When P_i migration in ZrSi2 (Cmcm) (P on the Si site with that Si atom displaced, slowest direction, along [010]) is calculated with r2SCAN + harmonic transition-state theory (remark: not checked against measurements; one saddle of the network is mostly a move of host atoms, with an assumed prefactor; a lower path may have been missed; most of the impurity would be trapped at vacancies, so a measured diffusivity would be lower), the log₁₀[D(100 °C)/(m² s⁻¹)] is -42.9, the log₁₀[D(400 °C)/(m² s⁻¹)] is -26.8, the log₁₀[D(800 °C)/(m² s⁻¹)] is -19.4, the diffusion activation energy Q (from the slope of the Arrhenius plot at 400 °C) is 2.66 eV and the log10 D0 (D0 in m²/s, T = 400 °C) is -6.9.
When a B-for-Ga substitution paired with a P-for-N substitution in GaN (charge +1, spin 1/2, about Cs symmetry, nucleus: Ga with 3 N at 1.92 to 1.93 Å and 1 P at 2.26 Å, 2.26 Å from the atom with the most spin) is calculated with DFT-HSE06 (remark: this charge is never the stable one), the CQ(⁶⁹Ga) is 13.2 MHz, the quadrupole asymmetry parameter is 0.29, the Voronoi atomic spin population ρ is 0.009 electrons, the net s-electron spin within the atom's projector augmented-wave sphere is -0.002 electrons, the p contribution to the site's PAW-sphere spin magnetisation is 0.002 electrons and the d-orbital spin population in the atom's PAW sphere is 0.005 electrons.